Cu6Sn5 (C2/c) | DFT (PBEsol) | density of states within about 0.4 eV of the Fermi level 0.330 states/eV per atom
tetragonal Ge3 Ta5 (No. 140), -0.5% [110] uniaxial strain | DFT (PBE) | density of states within about 0.4 eV of the Fermi level 0.384 states/eV per atom | energy relative to the unstrained cell 0.355 meV/atom | uniaxial stress, positive in tension -1.381 GPa
C14 ZrOs2, (0001)-plane biaxial strain: +2.4% | r2SCAN meta-GGA | density of states within about 0.4 eV of the Fermi level 0.905 states/eV per atom | mean in-plane stress, positive in tension 9.205 GPa
MgCdTi4O8 (F-43m) | rSCAN | density of states within about 0.4 eV of the Fermi level 0.382 states/eV per atom | spin polarisation near the Fermi level 77.67 % | largest spin moment on one atom 0.825 μB
hexagonal Cu1 O1 (No. 194), at p = 2 GPa | DFT-LDA (remark: doubtful) | density of states within about 0.4 eV of the Fermi level 0.945 states/eV per atom
trigonal ordered W0.125Mo0.875N (No. 156), (0001)-plane biaxial strain: +1%, cell clamped out of plane | DFT-LDA | density of states within about 0.4 eV of the Fermi level 0.383 states/eV per atom
T′-La2PdO4 | DFT (PBE) (remark: doubtful) | density of states within about 0.4 eV of the Fermi level 0.208 states/eV per atom
cubic Al1 Mn1 (No. 221) | r2SCAN meta-GGA (remark: not the ground state; doubtful) | density of states within about 0.4 eV of the Fermi level 1.091 states/eV per atom
W2TiMoSe8 (Pmm2), +2% biaxial strain in the (010) plane, other dimensions held | r2SCAN+D3(BJ) | density of states within about 0.4 eV of the Fermi level 0.250 states/eV per atom | energy relative to the unstrained cell 10.64 meV/atom | mean in-plane stress, positive in tension 4.112 GPa
tetragonal Fe (No. 139), (001)-plane biaxial strain: -0.5% | DFT (PBEsol) | density of states within about 0.4 eV of the Fermi level 1.299 states/eV per atom | largest spin moment on one atom 1.264 μB | energy relative to the unstrained cell 0.922 meV/atom | mean in-plane stress, positive in tension -2.780 GPa [experiment: unstrained Fe (γ, Fm-3m): ordered moment 0.7 μB (for Fe, neutron diffraction)]
HfTi7Si8 (Pm), +0.5% uniaxial strain along [010] | r2SCAN meta-GGA | density of states within about 0.4 eV of the Fermi level 0.360 states/eV per atom | energy relative to the unstrained cell 0.191 meV/atom | uniaxial stress, positive in tension 1.026 GPa
CdMnPI (Cm), +2% biaxial strain in the (001) plane | optB86b-vdW | density of states within about 0.4 eV of the Fermi level 0.410 states/eV per atom | largest spin moment on one atom 3.296 μB
tetragonal Cr1 N1 (No. 139) | DFT-LDA (remark: doubtful) | density of states within about 0.4 eV of the Fermi level 0.801 states/eV per atom
tetragonal I1 Mg1 P1 V1 (No. 123) | revPBE (remark: doubtful) | density of states within about 0.4 eV of the Fermi level 0.619 states/eV per atom
TiMo4Cr3N8 (P3m1), -1.5% biaxial strain in the (0001) plane | r2SCAN meta-GGA | density of states within about 0.4 eV of the Fermi level 0.506 states/eV per atom | energy relative to the unstrained cell 9.621 meV/atom | mean in-plane stress, positive in tension -11.10 GPa
ZrV5CN5 (P3m1), +1% biaxial strain in the (0001) plane | AM05 | density of states within about 0.4 eV of the Fermi level 0.482 states/eV per atom
orthorhombic B2 P3 Sb1 (No. 63) | rev-vdW-DF2 | density of states within about 0.4 eV of the Fermi level 0.315 states/eV per atom
trigonal ordered SnS1.75Te0.25 (No. 156), (0001)-plane biaxial strain: -1.5% | r2SCAN+D3(BJ) | density of states within about 0.4 eV of the Fermi level 0.133 states/eV per atom | energy relative to the unstrained cell 5.556 meV/atom | mean in-plane stress, positive in tension -2.469 GPa
triclinic Hf3 N6 Ti2 Zr1 (No. 2), (001)-plane biaxial strain: +1.6% | LDA (VWN) | density of states within about 0.4 eV of the Fermi level 0.379 states/eV per atom
trigonal C3 Ge3 Si4 Sn2 (No. 156), -0.8% [1-100] uniaxial strain | rev-vdW-DF2 | density of states within about 0.4 eV of the Fermi level 0.176 states/eV per atom | energy relative to the unstrained cell 0.568 meV/atom | uniaxial stress, positive in tension -1.249 GPa
hexagonal Mo1 N6 Zr5 (No. 187) | r2SCAN meta-GGA | density of states within about 0.4 eV of the Fermi level 0.410 states/eV per atom
trigonal Ge4 S3 Se1 Te4 (No. 156), using the Sn4S3SeTe4 cell parameters | rev-vdW-DF2 (remark: doubtful: a control may not isolate what it is meant to, or may not be quite as described) | density of states within about 0.4 eV of the Fermi level 0.726 states/eV per atom
GeSi5C5Sn (P3m1) | DFT-LDA | density of states within about 0.4 eV of the Fermi level 0.156 states/eV per atom
trigonal C1 Ge5 Si6 (No. 156), (0001)-plane biaxial strain: +0.8% | DFT (PBE) | density of states within about 0.4 eV of the Fermi level 0.080 states/eV per atom | energy relative to the unstrained cell 1.361 meV/atom | mean in-plane stress, positive in tension 1.429 GPa
orthorhombic Fe2 Ga1 O4 (No. 74) | DFT (PBE) (remark: doubtful) | density of states within about 0.4 eV of the Fermi level 0.523 states/eV per atom | spin polarisation near the Fermi level 2.63 %
tetragonal Au1 Ni1 Pd1 Zn1 (No. 129) | DFT (PBE) | density of states within about 0.4 eV of the Fermi level 0.746 states/eV per atom | energy relative to the F-43m order 7.648 meV/atom
monoclinic S8 Sn3 Ti1 (No. 6), (001)-plane biaxial strain: +1.6% | r2SCAN+rVV10 | density of states within about 0.4 eV of the Fermi level 0.096 states/eV per atom
trigonal Ni1 Pt1 (No. 156), spin polarization neglected | DFT (PBEsol) (remark: doubtful) | density of states within about 0.4 eV of the Fermi level 1.894 states/eV per atom
trigonal Re1 S4 W1 (No. 164) | DFT-LDA (remark: doubtful) | density of states within about 0.4 eV of the Fermi level 0.444 states/eV per atom
monoclinic Mo3 Re1 S4 Te4 (No. 6), (001)-plane biaxial strain: +2.4% | rev-vdW-DF2 | density of states within about 0.4 eV of the Fermi level 0.406 states/eV per atom | energy relative to the unstrained cell 13.80 meV/atom | mean in-plane stress, positive in tension 4.174 GPa
C14 NbFe2, (0001)-plane biaxial strain: -1% | RPBE | density of states within about 0.4 eV of the Fermi level 1.316 states/eV per atom | spin polarisation near the Fermi level -6.11 % | largest spin moment on one atom 1.505 μB
monoclinic Mo2 Te8 V1 W1 (No. 6), (001)-plane biaxial strain: +2.4% | DFT-LDA | density of states within about 0.4 eV of the Fermi level 0.399 states/eV per atom